HfZr$_{3}$O$_{8}$ (space group Pmm2) by HSEsol → computed largest energy gap near the Fermi level 5.786 eV, computed E$_{LUMO}$ − E$_{HOMO}$ 5.786 eV
double perovskite Sr$_{2}$NiMoO$_{6}$ (space group I4/m), point defect N$_{\mathrm{O}}$ (4-fold site), 8.33% N-doped by r²SCAN → lattice constant a 5.512 Å, unit-cell edge length c 7.916 Å, mean distance between the dopant and its 2 nearest neighbours 1.832 Å, lattice volume change on a per-atom basis -1.035 %
CuSnO$_{2}$, two-dimensional structure by GGA-PBE → lattice constant a 3.844 Å, thickness d from the bottommost to the topmost atom 1.546 Å
Ba$_{2}$N (space group R$\bar{3}$m), neutral point defect V$_{\mathrm{N}}$, Ba-rich case, periodic cell with 36 atoms by PET-OMat-S (machine-learned potential) → defect formation energy 0.50 eV